r²SCAN run on NiMn3Cr8S16 (space group R3m) finished: volume = 18 Å3/atom
r²SCAN run on W2AlTlO8 (space group P-3m1, #164) finished: volume = 17 Å3/atom
r²SCAN run on Cu8GeSe6 (space group Cc, #9) finished: volume = 18 Å3/atom
r²SCAN run on Y2WMoC3 (space group Cm) finished: volume = 15 Å3/atom